LiGaSi2O6 (space group Ibam), temperature: 1200; PET-MAD; average linear CTE (300–1200 K, MD with a universal MLIP) 2.8 ×10⁻⁶ K⁻¹; thermal expansion anisotropy (max − min over the cell axes) from 300 K to 1200 K in MD with a universal interatomic potential 4.7 ×10⁻⁶ K⁻¹
U4BeSi3 (space group Pmm2), temperature: 1200; PET-OMat, by classical dynamics; average linear CTE (300–1200 K, MD with a universal MLIP) 10.9 ×10⁻⁶ K⁻¹
AcVO4 (space group I41/amd), temperature: 1200; PET-MAD, by classical dynamics; average linear CTE (300–1200 K, MD with a universal MLIP) 0.8 ×10⁻⁶ K⁻¹
RbSb2O5F (space group I41md), temperature: 1200; PET-MAD, by classical dynamics; average linear CTE (300–1200 K, MD with a universal MLIP) 9.0 ×10⁻⁶ K⁻¹
Hf3Ti2Si3 (space group P63/mcm), temperature: 1200; PET-MAD; average linear CTE (300–1200 K, MD with a universal MLIP) 8.5 ×10⁻⁶ K⁻¹; thermal expansion anisotropy (max − min over the cell axes) from 300 K to 1200 K in MD with a universal interatomic potential 6.0 ×10⁻⁶ K⁻¹
PdPtF6 (space group R-3), temperature: 1200; PET-OMat; average linear CTE (300–1200 K, MD with a universal MLIP) 68.4 ×10⁻⁶ K⁻¹